Ti6CON (P42nm) was studied in r²SCAN, where its absorptive part of the interband relative permittivity at 3 eV equals 14 and its absorptive part of the interband relative permittivity at 5 eV equals 8.4.
Ba2Mg5Zn12 (R-3m, #166) was studied in r²SCAN, where its absorptive part of the interband relative permittivity at 3 eV equals 11 and its absorptive part of the interband relative permittivity at 5 eV equals 3.0.
Within r²SCAN, YScNiCu (F-43m, #216) is found to have an absorptive part of the interband relative permittivity at 0.5 eV of 51, an absorptive part of the interband relative permittivity at 0.75 eV of 22, an absorptive part of the interband relative permittivity at 1 eV of 15, an absorptive part of the interband relative permittivity at 1.25 eV of 8.6, an absorptive part of the interband relative permittivity at 1.5 eV of 6.7 and an absorptive part of the interband relative permittivity at 2 eV of 10.
Within r²SCAN, Ca2Zn4Ga3Sn (P-4m2, #115) is found to have an absorptive part of the interband relative permittivity at 3 eV of 21 and an absorptive part of the interband relative permittivity at 5 eV of 5.6.
Sr3Zn4Ge4 (Immm) was studied in r²SCAN, where its absorptive part of the interband relative permittivity at 3 eV equals 15 and its absorptive part of the interband relative permittivity at 5 eV equals 6.8.
Within r²SCAN, Cu3SiS4 (Pmn21) is found to have an absorptive part of the interband relative permittivity at 3 eV of 0.11 and an absorptive part of the interband relative permittivity at 5 eV of 8.8.
TiMnFeSb (F-43m, #216) was studied in r²SCAN, where its absorptive part of the interband relative permittivity at 0.5 eV equals 46, its absorptive part of the interband relative permittivity at 0.75 eV equals 21, its absorptive part of the interband relative permittivity at 1 eV equals 18, its absorptive part of the interband relative permittivity at 1.25 eV equals 20, its absorptive part of the interband relative permittivity at 1.5 eV equals 23 and its absorptive part of the interband relative permittivity at 2 eV equals 31.
Within r²SCAN, Ca2Pd3PtSi4 (P-4m2) is found to have an absorptive part of the interband relative permittivity at 3 eV of 5.5 and an absorptive part of the interband relative permittivity at 5 eV of 6.1.
Within r²SCAN, Y3Mg3PdCuGa (P-6) is found to have an absorptive part of the interband relative permittivity at 0.5 eV of 57, an absorptive part of the interband relative permittivity at 0.75 eV of 55, an absorptive part of the interband relative permittivity at 1 eV of 28, an absorptive part of the interband relative permittivity at 1.25 eV of 25, an absorptive part of the interband relative permittivity at 1.5 eV of 24 and an absorptive part of the interband relative permittivity at 2 eV of 22.
YAg5Al2 (Immm) was studied in r²SCAN, where its absorptive part of the interband relative permittivity at 0.5 eV equals 93, its absorptive part of the interband relative permittivity at 0.75 eV equals 47, its absorptive part of the interband relative permittivity at 1 eV equals 29, its absorptive part of the interband relative permittivity at 1.25 eV equals 23, its absorptive part of the interband relative permittivity at 1.5 eV equals 15 and its absorptive part of the interband relative permittivity at 2 eV equals 8.2.
YIrPdIn (F-43m, #216) was studied in r²SCAN, where its absorptive part of the interband relative permittivity at 0.5 eV equals 65, its absorptive part of the interband relative permittivity at 0.75 eV equals 49, its absorptive part of the interband relative permittivity at 1 eV equals 41, its absorptive part of the interband relative permittivity at 1.25 eV equals 17, its absorptive part of the interband relative permittivity at 1.5 eV equals 14 and its absorptive part of the interband relative permittivity at 2 eV equals 9.1.
Within r²SCAN, antiperovskite Sm3InN is found to have an absorptive part of the interband relative permittivity at 3 eV of 11 and an absorptive part of the interband relative permittivity at 5 eV of 7.9.
BaPdSi (P21/c, #14) was studied in r²SCAN, where its absorptive part of the interband relative permittivity at 0.5 eV equals 36, its absorptive part of the interband relative permittivity at 0.75 eV equals 31, its absorptive part of the interband relative permittivity at 1 eV equals 25, its absorptive part of the interband relative permittivity at 1.25 eV equals 21, its absorptive part of the interband relative permittivity at 1.5 eV equals 20 and its absorptive part of the interband relative permittivity at 2 eV equals 11.
Within r²SCAN, Sc2PtAu6 (C2/m, #12) is found to have an absorptive part of the interband relative permittivity at 0.5 eV of 58, an absorptive part of the interband relative permittivity at 0.75 eV of 32, an absorptive part of the interband relative permittivity at 1 eV of 29, an absorptive part of the interband relative permittivity at 1.25 eV of 24, an absorptive part of the interband relative permittivity at 1.5 eV of 21 and an absorptive part of the interband relative permittivity at 2 eV of 18.
fully lithiated graphite (LiC6) was studied in r²SCAN, where its absorptive part of the interband relative permittivity at 3 eV equals 0.74 and its absorptive part of the interband relative permittivity at 5 eV equals 2.2.
Within r²SCAN, Y2Pd3AlSi4 (P-4m2, #115) is found to have an absorptive part of the interband relative permittivity at 3 eV of 13 and an absorptive part of the interband relative permittivity at 5 eV of 8.2.
ScMg4Pt15 (P4/mmm, #123) was studied in r²SCAN, where its absorptive part of the interband relative permittivity at 0.5 eV equals 49, its absorptive part of the interband relative permittivity at 0.75 eV equals 36, its absorptive part of the interband relative permittivity at 1 eV equals 36, its absorptive part of the interband relative permittivity at 1.25 eV equals 32, its absorptive part of the interband relative permittivity at 1.5 eV equals 29 and its absorptive part of the interband relative permittivity at 2 eV equals 26.
CrFe7 (I4/mmm) was studied in r²SCAN, where its absorptive part of the interband relative permittivity at 0.5 eV equals 74, its absorptive part of the interband relative permittivity at 0.75 eV equals 60, its absorptive part of the interband relative permittivity at 1 eV equals 48, its absorptive part of the interband relative permittivity at 1.25 eV equals 42, its absorptive part of the interband relative permittivity at 1.5 eV equals 36 and its absorptive part of the interband relative permittivity at 2 eV equals 29.
YFe4B2 (Cmmm, #65) was studied in r²SCAN, where its absorptive part of the interband relative permittivity at 3 eV equals 15 and its absorptive part of the interband relative permittivity at 5 eV equals 6.7.
Ta6MoCr (I4/mmm) was studied in r²SCAN, where its absorptive part of the interband relative permittivity at 0.5 eV equals 74, its absorptive part of the interband relative permittivity at 0.75 eV equals 31, its absorptive part of the interband relative permittivity at 1 eV equals 22, its absorptive part of the interband relative permittivity at 1.25 eV equals 20, its absorptive part of the interband relative permittivity at 1.5 eV equals 20 and its absorptive part of the interband relative permittivity at 2 eV equals 17.
Within r²SCAN+rVV10, BaPdSnBi (Cmcm) is found to have an absorptive part of the interband relative permittivity at 0.5 eV of 38, an absorptive part of the interband relative permittivity at 0.75 eV of 31, an absorptive part of the interband relative permittivity at 1 eV of 30, an absorptive part of the interband relative permittivity at 1.25 eV of 22, an absorptive part of the interband relative permittivity at 1.5 eV of 19 and an absorptive part of the interband relative permittivity at 2 eV of 16.
Sr3In3Ga2 (Cmcm, #63) was studied in r²SCAN, where its absorptive part of the interband relative permittivity at 3 eV equals 14 and its absorptive part of the interband relative permittivity at 5 eV equals 4.2.
MgTi2Ir2CuAl2 (P-4m2, #115) was studied in r²SCAN, where its absorptive part of the interband relative permittivity at 3 eV equals 15 and its absorptive part of the interband relative permittivity at 5 eV equals 13.
Heusler CuAuZn2 (Fm-3m, #225) was studied in r²SCAN, where its absorptive part of the interband relative permittivity at 3 eV equals 12 and its absorptive part of the interband relative permittivity at 5 eV equals 3.8.